clean TiN(100) surface, reaction InCp → C5H4In* + H* (by C-H scission, with the H going to the surface's N; InCp = (cyclopentadienyl)indium), 1.16 nm² cell
functional: r2SCAN+rVV10
remark: its electronic state is in doubt
net Bader charge of the reacting Ti atom at the TS: 1.89 e
net Bader charge of the reacting N atom at the TS: -1.74 e
net Bader charge of the reacting C atom at the TS: -0.52 e
net Bader charge of the reacting H atom at the TS: 0.36 e